Computed values

Task: estimate the r2SCAN+U result for Li3UO4 [Pm-3m, #221].
Answer: mass density 6.65 g/cm³ and decomposition energy (negative if stable) 257 meV per atom